Calculated properties

Task: estimate the HSE result for Mg<sub>Al</sub>-Mg<sub>Al</sub> in w-aluminium nitride (charge +1, spin 3/2, about C1 symmetry, nucleus: N with 3 Al at 1.90 to 1.94 Å and 1 Mg at 2.13 Å, 3.46 Å from the atom with the most spin).
Answer: ¹⁴N A-tensor eigenvalue of smallest magnitude -5.02 MHz, intermediate-magnitude principal value of the ¹⁴N hyperfine tensor -5.16 MHz, largest-magnitude principal component of the nitrogen-14 hyperfine interaction 25.9 MHz and part of the ¹⁴N hyperfine constant a<sub>iso</sub> due to core-electron spin polarization -10.3 MHz

Task: estimate the HSE result for Cd<sub>Ga</sub>-Cd<sub>Ga</sub> in wurtzite gallium mononitride (charge -1, spin 1/2, about Cs symmetry, nucleus: N with 3 Ga at 1.90 to 1.92 Å and 1 Cd at 2.17 Å, 3.32 Å from the atom with the most spin).
Answer: ¹⁴N A-tensor eigenvalue of smallest magnitude 2.26 MHz, intermediate-magnitude principal value of the ¹⁴N hyperfine tensor 2.33 MHz, largest-magnitude principal component of the nitrogen-14 hyperfine interaction 19.8 MHz and part of the ¹⁴N hyperfine constant a<sub>iso</sub> due to core-electron spin polarization -5.92 MHz

Task: estimate the HSE result for the point defect B<sub>N</sub> in BN (boron nitride) (F-43m) (charge -1, spin 1/2, about C3v symmetry, nucleus: N with 4 B at 1.56 Å, 5.18 Å from the atom with the most spin, mean of 3 alike).
Answer: ¹⁴N A-tensor eigenvalue of smallest magnitude 0.80 MHz, intermediate-magnitude principal value of the ¹⁴N hyperfine tensor 0.83 MHz, largest-magnitude principal component of the nitrogen-14 hyperfine interaction 1.66 MHz and part of the ¹⁴N hyperfine constant a<sub>iso</sub> due to core-electron spin polarization -0.21 MHz